* Ti2MoBi (P4/mmm), neutral Mo-on-Ti antisite, 32-atom cell, from the pure elements: hybrid DFT (HSE06) (remark: doubtful: it includes the strain energy of another functional's geometry) ΔE_f 1.4 eV
* HfTiSb (P4/nmm), neutral Hf-on-Sb antisite, 24-atom cell, from the pure elements: BLYP (remark: doubtful: it includes the strain energy of another functional's geometry) ΔE_f 2.7 eV
* VZn2Ga (P4/mmm), neutral zinc antisite on the gallium site (Zn_{Ga}), 32-atom cell, from the pure elements: PET-OMat-S (machine-learned potential) ΔE_f 0.2 eV
* TiCo2Al5 (I4/mmm), neutral interstitial carbon (C_{i}), 32-atom cell, from the pure elements: vdW-DF2 (remark: doubtful: it includes the strain energy of another functional's geometry) ΔE_f 0.4 eV
* CsRbTeSe (P3m1), neutral Se-on-Te antisite, 36-atom cell, from the pure elements: AM05 (remark: doubtful: it includes the strain energy of another functional's geometry) ΔE_f -0.2 eV
* TiGeO4 (Pmc2_1), neutral oxygen monovacancy (V_{O}) (next to 2 Ge and 1 Ti), 24-atom cell, from the pure elements: DFT (r2SCAN) ΔE_f 3.6 eV
* HfTa4Nb2C7 (C2/m), neutral C vacancy (next to 2 Nb and 4 Ta), 28-atom cell, from the pure elements: DFT (r2SCAN) ΔE_f 0.7 eV
* Na5GaGe2 (P2_1/m), neutral germanium monovacancy (V_{Ge}) (7-fold site), 32-atom cell, from the pure elements: DFT (PBEsol) (remark: doubtful: a label or description may not fit the structure that was computed) ΔE_f 1.2 eV
* ZrCr6P4 (P-6m2), neutral zirconium antisite on the chromium site (Zr_{Cr}) (11-fold site), 33-atom cell, from the pure elements: DFT (PBEsol) (remark: doubtful: the cells may be in different spin or electronic states, so their differences needn't come from the stated change) ΔE_f -0.2 eV
* Au5Zn4Ge (P4/mmm), neutral gold antisite on the zinc site (Au_{Zn}) (next to 8 Au, 1 Ge and 5 Zn), 40-atom cell, from the pure elements: DFT (PBEsol) ΔE_f 0.3 eV
* SrZn2Al6 (P4/mmm), neutral zinc monovacancy (V_{Zn}), 36-atom cell, from the pure elements: DFT (r2SCAN) ΔE_f 0.8 eV
* HfSn2S2Se4, neutral sulfur monovacancy (V_{S}) in a sheet, 27-atom cell, from the pure elements: PET-MAD-S 1.6 (machine-learned potential) ΔE_f 1.5 eV
* La4SbTe7 (P-4m2), neutral lanthanum monovacancy (V_{La}) (next to 9 Te), 24-atom cell, from the pure elements: rMS-RPBEl (remark: doubtful: it includes the strain energy of another functional's geometry) ΔE_f 5.7 eV
* WPd12In3 (P4/mmm), neutral indium antisite on the palladium site (In_{Pd}) (site 1 of 5), 32-atom cell, from the pure elements: MS-B86bl (remark: doubtful: it includes the strain energy of another functional's geometry) ΔE_f 1.0 eV
* WMo3Ge5Si3 (P4mm), neutral germanium antisite on the silicon site (Ge_{Si}) (next to 1 Ge, 1 Mo, 4 Si and 4 W), 48-atom cell, from the pure elements: DFT (r2SCAN) ΔE_f 0.7 eV
* CaLa5S8 (I-4), neutral calcium antisite on the lanthanum site (Ca_{La}) (site 1 of 2), 28-atom cell, from the pure elements: DFT (PBEsol) ΔE_f 0.0 eV
* Pt5S4Se3Te3 (P3m1), neutral tellurium monovacancy (V_{Te}) (site 2 of 3), 45-atom cell, from the pure elements: r2SCAN+D3(BJ)-ATM ΔE_f 1.7 eV
* Ti2MnIr2NiAl2 (P-4m2), neutral Ir vacancy (site 1 of 2), 32-atom cell, from the pure elements: PET-OMat-S (machine-learned potential) ΔE_f 3.2 eV
* SrCa2YPd (P4/mmm), neutral Sr interstitial, 30-atom cell, from the pure elements: WC (remark: doubtful: it includes the strain energy of another functional's geometry) ΔE_f -0.1 eV
* Rb2ThCl2I4 (C2/m), neutral Cl vacancy, 36-atom cell, from the pure elements: PET-OMat-S (machine-learned potential) ΔE_f 3.6 eV
* Ga5Al3Sb8 (Amm2), neutral gallium monovacancy (V_{Ga}) (site 2 of 3), 32-atom cell, from the pure elements: r2SCAN+D4 (remark: doubtful) ΔE_f 2.6 eV
* YAgS2 (C2/m), neutral sulfur monovacancy (V_{S}) (site 2 of 2), 32-atom cell, from the pure elements: DFT (r2SCAN) ΔE_f 3.4 eV
* InAl4P4Sb (R3m), neutral P vacancy (site 1 of 4), 40-atom cell, from the pure elements: DFT (PBEsol) ΔE_f 2.2 eV
* Hf3Nb3TiC7 (Cm), neutral carbon self-interstitial (C_{i}), 42-atom cell, from the pure elements: hybrid DFT (HSE06) (remark: doubtful: it includes the strain energy of another functional's geometry) ΔE_f 3.3 eV
* Sc7In (Fm-3m), neutral scandium monovacancy (V_{Sc}) (next to 2 In and 10 Sc), 32-atom cell, Sc-rich: DFT (PBEsol) ΔE_f 1.9 eV
* Pd4PtNiGe3 (P1), neutral germanium monovacancy (V_{Ge}) (site 1 of 3), 27-atom cell, from the pure elements: hybrid DFT (HSE06) (remark: doubtful: it includes the strain energy of another functional's geometry) ΔE_f 2.8 eV
* Mg5LaY2 (I4/mmm), neutral yttrium monovacancy (V_{Y}), 40-atom cell, from the pure elements: SevenNet-0 (machine-learned potential) ΔE_f 1.2 eV
* Zr2Se3Te (C2/m), neutral tellurium monovacancy (V_{Te}), 36-atom cell, from the pure elements: PET-OMat-S+D3(BJ) (machine-learned potential) ΔE_f 2.1 eV
* CaY2Rh9 (C2/m), neutral rhodium monovacancy (V_{Rh}) (site 1 of 3), 36-atom cell, from the pure elements: hybrid DFT (HSE06) (remark: doubtful: it includes the strain energy of another functional's geometry) ΔE_f 2.1 eV
* Ga5AlP2As4 (P3m1), neutral phosphorus monovacancy (V_{P}) (site 1 of 2), 36-atom cell, from the pure elements: hybrid DFT (HSE06) (remark: doubtful: it includes the strain energy of another functional's geometry) ΔE_f 4.0 eV
* ZrTiTe4 (P2/m), neutral interstitial nitrogen (N_{i}), 48-atom cell, from the pure elements: rVV10 ΔE_f 0.0 eV
* LaAg4Zn8 (C2/m), neutral interstitial carbon (C_{i}), 26-atom cell, from the pure elements: DFT (PBEsol) ΔE_f 1.6 eV